First-principles data

| crystal | system | method | remark | result |
|---|---|---|---|---|
| amorphous-phase SiO₂, θ(F) = 4.1 nm⁻² | etch step (*O)2SiF2 + Cl2(g) → (*O)SiClF2 + *OCl (Cl2 breaking the Si-O back bond), initial bond lengths at one Si site: Si–F 1.56 and 1.58 Å, Si–O 1.60 and 1.61 Å, cell area 1.45 nm² | transition-state theory on HSE06-D3(BJ)//r2SCAN+rVV10 | r2SCAN+rVV10 missed its lab check on barriers; a lower path may exist; one patch of a glass that a learned potential made; one site of one small amorphous model; the surface is metastable, as it has a lower form | lg(r/s⁻¹) per free surface site at 25 °C, starting from the gas at a pressure of 1 Torr -45.2; lg(r/s⁻¹) per free surface site at 250 °C, starting from the gas at a pressure of 1 Torr -24.7; lg(r/s⁻¹) per free surface site at 600 °C, starting from the gas at a pressure of 1 Torr -13.7; log10 of the rate constant (s⁻¹) from the adsorbed state at 25 °C -41.3; log10 of the rate constant (s⁻¹) from the adsorbed state at 250 °C -18.4; log10 of the rate constant (s⁻¹) from the adsorbed state at 600 °C -6.2 |
| Ge(100)-2×1 covered by SH and H (one each per dimer), same-side SH arrangement along the dimer row | reaction S-H* + AlMe3 → S-AlMe2* + CH4 (first ligand exchange), in-plane supercell area 1.28 nm² | transition-state theory on rev-vdW-DF2//r2SCAN+rVV10 | r2SCAN+rVV10 missed its lab check on barriers | log rate (base 10, s⁻¹ per free site) with the gas at 1 Torr as the initial state, at 100 °C 1.5; log rate (base 10, s⁻¹ per free site) with the gas at 1 Torr as the initial state, at 200 °C 1.0; log rate (base 10, s⁻¹ per free site) with the gas at 1 Torr as the initial state, at 300 °C 0.7; log rate (base 10, s⁻¹ per free site) with the gas at 1 Torr as the initial state, at 400 °C 0.6; log10 of the rate constant in s⁻¹ from the adsorbed state at 100 °C 6.2; log10 of the rate constant in s⁻¹ from the adsorbed state at 200 °C 7.6 |